At the RPBE on rescaled rev-vdW-DF2 geometries level, substitutional Sc at a lattice site 4.0 Å below the ferromagnetic Co(0001) surface (remark: the same calculation in rev-vdW-DF2 missed its lab check on pure metals) shows a Sc-for-Co substitutional energy E_subst (reference states: pure solid Sc, pure ferromagnetic solid Co) of 0.24 eV. At the RPBE on rescaled rev-vdW-DF2 geometries level, a substitutional Mg atom in the topmost atomic layer of the stepped Ru(10-15) surface (remark: the same calculation in rev-vdW-DF2 missed its lab check on pure metals) shows a formation energy of substitutional Mg on the Ru site (referenced to the elemental solids) of -1.19 eV and a segregation energy relative to the equivalent site 3.9 Å below the surface (negative if this site is favored) of -1.63 eV. According to rev-vdW-DF2, substitutional Ir at the Co site 2.1 Å below the Al/Co-terminated CoAl(110) surface (remark: this method missed its lab check on pure metals) has an Ir-for-Co substitutional energy E_subst (reference states: pure solid Ir, pure ferromagnetic solid Co) of -0.59 eV and a segregation energy relative to the equivalent site 4.1 Å below the surface (negative if this site is favored) of -0.02 eV. At the RPBE on rescaled rev-vdW-DF2 geometries level, substitutional Hf at the Ti site 0.8 Å below the Si/Ti-terminated TiSi(210) surface (lattice parameters b < c < a) (remark: the same calculation in rev-vdW-DF2 missed its lab check on pure metals) shows a formation energy of substitutional Hf on the Ti site (referenced to the elemental solids) of -0.02 eV and a segregation energy relative to the equivalent site 5.1 Å below the surface (negative if this site is favored) of -0.10 eV. At the RPBE on rescaled rev-vdW-DF2 geometries level, Nb in place of one Al atom in the top plane of the Al/Ni-terminated NiAl(110) surface (remark: the same calculation in rev-vdW-DF2 missed its lab check on pure metals) shows a formation energy of substitutional Nb on the Al site (referenced to the elemental solids) of 1.33 eV and a segregation energy relative to the equivalent site 4.2 Å below the surface (negative if this site is favored) of -0.10 eV. According to rev-vdW-DF2, substitutional Nb at the Rh site 2.3 Å below the Al/Rh-terminated RhAl(110) surface (remark: this method missed its lab check on pure metals) has a formation energy of substitutional Nb on the Rh site (referenced to the elemental solids) of 2.48 eV and a segregation energy relative to the equivalent site 4.3 Å below the surface (negative if this site is favored) of -0.75 eV. According to r2SCAN+rVV10 on rescaled rev-vdW-DF2 geometries, S in place of one Si atom 5.1 Å below the Si-terminated C49-TiSi2(021) surface (axes a < c < b) (remark: the same calculation in rev-vdW-DF2 missed its lab check on pure metals; the real surface would probably be partly covered by its own adatoms) has a formation energy of substitutional S on the Si site relative to H2S(g) − H2(g) and Si(s) of 0.54 eV. At the r²SCAN level, Zn on Ta's site in amorphous Ir45Ta55 (mean over sites) (remark: not checked against measurements; a learned potential made the glass; only 2 sites gave a value) shows a substitutional energy with respect to bulk zinc and bulk tantalum of 0.37 eV.